Computed values

TcCCl7 [P-1] by r²SCAN+rVV10 -> calculated least direct gap 1.67 eV
gallium titanium tantalum oxide (GaTiTaO6) [P42nm] by r²SCANh -> calculated least direct gap 3.26 eV, calculated band gap with spin-orbit coupling 3.26 eV, density 6.87 g/cm³, energy above competing phases 24 meV/atom
K2NaSb [P63/mmc] by HSEsol -> calculated least direct gap 0.97 eV, density 2.53 g/cm³
MnMoTeO6 [P21212] by HSE06 hybrid DFT -> calculated least direct gap 3.32 eV, calculated band gap with spin-orbit coupling 3.22 eV
Be2AlO2N [R3m] by HSE06 hybrid DFT -> calculated least direct gap 6.84 eV
cryolite-type Na3NiF6 by HSE06 hybrid DFT -> calculated least direct gap 3.18 eV
bismuth cobalt manganese oxide (BiCoMn2O6) [C2221] by r²SCAN+U+rVV10 -> calculated least direct gap 0.69 eV
TlAgF4 [P21/c] by HSE06 hybrid DFT -> calculated least direct gap 1.20 eV, calculated band gap with spin-orbit coupling 1.16 eV